Simulation summary

| compound | space group | case | method | remark | result |
|---|---|---|---|---|---|
| InP | - | Ar migration by the interstitial mechanism, zinc-blende, charge 0 | HSE | - | migration barrier (in all three dimensions) 1.03 eV |
| wurtzite zinc monoxide | - | interstitial Zr diffusion, net charge +4 | r²SCAN | In r2SCAN another form that isn't compact lies up to 0.4 eV below the one that the barrier counts from; this method missed its lab check | migration barrier (within the (0 0 1) plane) 1.39 eV |
| corundum aluminium oxide | - | interstitial Hf diffusion, doubly positive | r²SCAN | this method missed its lab check | migration barrier (along [0 0 1]) 2.94 eV |
| rhombohedral lanthanum aluminum oxide | - | interstitial Na diffusion, singly positive | HSE | - | migration barrier (in all three dimensions) 1.11 eV |
| α-quartz silicon(IV) oxide | - | interstitial B diffusion, singly negative | CCSD(T) embedded in RPA+ | The r2SCAN search in the smaller supercell gave a path whose top lies 0.4 eV above this path's highest saddle in that same cell; this method missed its lab check | migration barrier (in all three dimensions) 2.49 eV |
| 4H-carborundum | - | interstitial B diffusion, triply positive | RPA+ on HSE06's orbitals | this method missed its lab check | migration barrier (within the (0 0 1) plane) 1.44 eV |
| diamond-cubic elemental silicon | - | diffusion of the Al_{Si}-Vac_{Si} complex, net charge 0, unpaired electrons: 1 | HSE | this method missed its lab check | migration barrier (in all three dimensions) 1.64 eV |
| zinc-blende ZnTe | - | interstitial Pd diffusion, net charge 0 | r²SCAN | this method missed its lab check | migration barrier (in all three dimensions) 0.25 eV |
| monoclinic hafnium dioxide | - | interstitial Co diffusion, doubly positive, unpaired electrons: 1 | RPA+ on HSE06's orbitals | If the spin changes on the way, to 3 unpaired electrons, the barrier in r2SCAN could be as low as 3.10 eV; If the spin changes on the way, to 3 unpaired electrons, the barrier in HSE06 could be as low as 2.89 eV; In earlier runs, with structures that HSE06 relaxed itself, its barrier was 3.42 eV, so r2SCAN's may not suit this or the later methods; this method missed its lab check | migration barrier (along [1 0 1]) 3.68 eV |
| tetragonal tin(II) oxide | - | interstitial Pt diffusion, net charge 0 | HSE | - | migration barrier (within the (0 0 1) plane) 0.58 eV |
| Cu2O | Pn-3m | Ag migration by the interstitial mechanism, cuprite, charge 0, unpaired electrons: 1 | r²SCAN | The search reached its limit of time before it had tried every likely hop, so a lower path is likelier than usual; The lowest form's or the saddle's largest moves, in the smaller cell and then in HSE06, add up to over 0.8 Å, so HSE06's value is less sure | migration barrier (in all three dimensions) 0.36 eV |
| zinc-blende boron nitride | - | interstitial Co diffusion, net charge 0, unpaired electrons: 1 | RPA+ on HSE06's orbitals | this method missed its lab check | migration barrier (in all three dimensions) 0.81 eV |
| zircon-type hafnium(IV) silicate | - | diffusion of the N_{O}-Vac_{O} complex, singly negative | CCSD(T) embedded in RPA+ | At the highest saddle the closed shell isn't the lowest electronic state; this method missed its lab check | migration barrier (along [0 1 0]) 4.24 eV |
| WS2 | P63/mmc | Cl migration by the vacancy mechanism, bulk 2H, on S's site, paired with a vacancy of S, charge +1 | HSE | At the highest saddle the closed shell isn't the lowest electronic state | migration barrier (at least along [1 0 0]) 3.38 eV; top of the highest hop in which the guest moves 3.27 eV |
| GeO2 | P42/mnm | Br migration by the interstitial mechanism, rutile, charge +1 | r²SCAN | - | migration barrier (along [0 0 1]) 0.79 eV; upper bound on the migration barrier (in all three dimensions) 1.37 eV |
| NaCl-type barium monoselenide | - | Ba diffusion via vacancies, ion charge: 2, path: the easiest | r2SCAN+rVV10 on a learned potential's paths | - | migration barrier 1.73 eV |
| ZnSe | F-43m | La migration by the interstitial mechanism, zinc-blende, charge +3 | HSE | - | migration barrier (in all three dimensions) 0.55 eV |
| rock-salt magnesium monoxide | - | interstitial Br diffusion, singly positive | r²SCAN | The lowest form's or the saddle's largest moves, in the smaller cell and then in HSE06, add up to over 0.8 Å, so HSE06's value is less sure | migration barrier (in all three dimensions) 2.20 eV |
| Rh7Bi4S4 | C2/m | S migration by the vacancy mechanism, path: the easiest | r2SCAN on a learned potential's paths | - | migration barrier 2.80 eV |
| hexagonal barium aluminum oxide | P6322 | interstitial Ba diffusion, ion charge: 2, path: the easiest | HSE06 on a learned potential's paths | - | migration barrier 1.00 eV |
| bixbyite yttrium(III) oxide | - | interstitial Ge diffusion, net charge 0 | HSE | - | migration barrier (in all three dimensions) 0.91 eV |
| kotulskite (palladium monotelluride) | - | interstitial Pd diffusion, path: the easiest | r2SCAN on a learned potential's paths | - | migration barrier 0.35 eV |
| GaP | - | Ge migration by the interstitial mechanism, zinc-blende, charge 0 | CCSD(T) embedded in RPA+ | The region's orbitals weren't clearly set apart from the rest in both structures, so the two regions may not be alike | migration barrier (in all three dimensions) 0.90 eV |
| chalcopyrite AgInS2 | I-42d | Ag migration by the vacancy mechanism, charge: 1, path: the easiest | r2SCAN on a learned potential's paths | - | migration barrier 0.56 eV |